Computed values

We ran r²SCAN on V$_{7}$Cr$_{3}$B$_{16}$ (space group Pmm2, No. 25) and found that its net moment is 0.00 μB per atom.